SrPb2Se3 in P-3m1 / PBEsol (remark: without LO-TO splitting) / top optical phonon: 163 cm-1
K2PdF3Cl in Amm2 / r2SCAN+D3(BJ)-ATM / lowest optical phonon at the zone centre (negative if imaginary): 69.04 cm⁻¹ / mean electronic relative permittivity: 2.542 / long-wavelength refractive index (mean over directions): 1.595
Li3H3I2ClBr3 in Cm, +1% biaxial strain in the (001) plane / PBEsol / static permittivity: 6.3
CrIrAu2 in P4/mmm / HSE06 / density of states within about 0.4 eV of the Fermi level: 0.536 states/eV per atom / spin polarisation near the Fermi level: 43.71 % / largest spin moment on one atom: 3.753 μB
ordered CdS0.2Se0.8 in R3m / optB86b-vdW (remark: doubtful: it includes the strain energy of another functional's geometry) / energy of formation: -0.58 eV/atom
SrZrO3 in Pnma, biaxially strained by -1% in the (001) plane / r2SCAN / static permittivity: 33.3; vs measured: unstrained SrZrO3 (perovskite, Pnma): static permittivity 30 (ceramic)
SiSbTe3 in P21/m / rVV10 / energy of formation: 0.03 eV/atom
ordered Cd0.875Hg0.125S in P3m1 / PET-MAD-S 1.6 (machine-learned potential) (remark: without LO-TO splitting) / top optical phonon: 300 cm-1
Ca2Ga4Se5S3 in P1 / HSE06 / theoretical band gap: 3.06 eV
MgLiCuSnS4 in I-4, +1% biaxial strain in the (001) plane / HSE06 / theoretical smallest direct gap: 2.260 eV / energy relative to the unstrained cell: 0.861 meV/atom / mean in-plane stress, positive in tension: 0.632 GPa
Hg2Be3S4Se in R3m / PET-OMat-S (machine-learned potential) / bulk modulus: 63 GPa
Zn2Hg4Se5Te in P3m1 / PBEsol / shear modulus (Hill average): 15.90 GPa / Young's modulus (Hill average): 43.23 GPa / elastic constant C11: 69.29 GPa / elastic constant C12: 41.43 GPa / elastic constant C13: 37.14 GPa / elastic constant C33: 93.64 GPa
B3NP2 in Imm2, uniaxial strain ε = +1.5% along [010] / PET-MAD-S 1.6 (machine-learned potential) / energy relative to the unstrained cell: 3.132 meV/atom / uniaxial stress, positive in tension: 7.018 GPa
HfGeS in P4/nmm / PET-OMAD-S (machine-learned potential) (remark: without LO-TO splitting) / top optical phonon: 294 cm-1
SnGe2STe2 in Cm / PBEsol / lattice constant a: 7.157 Å / lattice constant b: 4.131 Å / lattice constant c: 10.33 Å / density: 5.995 g/cm³ / mean distance to the nearest neighbour: 2.794 Å / mean distance from Sn to its 3 nearest neighbours: 2.739 Å
Sr2STe in R-3m / r2SCAN / volume: 32.3 Å³/atom
RbYS2 in P63/mmc, ε_biax = +2.25% in the (10-10) plane, all other strains zero / PBEsol / energy relative to the unstrained cell: 8.648 meV/atom / mean in-plane stress, positive in tension: 2.215 GPa
ZrSn3Te8 in R-3m / LDA / volume: 30.5 Å³/atom
Y2Pt3PdZn2 in P3m1 / PBEsol / volume: 18.1 Å³/atom
In4AlGaP2As4 in Cm / PBE0 (remark: doubtful: the k-mesh, or the interpolation on it, may be too coarse) / theoretical smallest direct gap: 1.544 eV
Au3VS3Se in R3m / r2SCAN (remark: without LO-TO splitting) / top optical phonon: 368 cm-1
InSe in Pnnm / LDA / volume: 24.5 Å³/atom
chalcopyrite CdGeAs2 in I-42d, at 2 GPa / HSE06 / volume: 24.6 Å³/atom
Mg2C3 in C2/m, uniaxial strain ∥ [001]: +3.6%, transverse dimensions constant / r2SCAN+D4 / theoretical band gap: 1.60 eV